Simulation summary

B-site Zn in cubic BAs (#216) (energetically preferred configuration in each charge state) was studied in HSE06 hybrid DFT (remark: a charge isn't stable at this strain; not checked against measurements), where its change in defect formation energy at +2% biaxial strain in the (001) plane, most favorable orientation, charge state 0 equals -505 meV.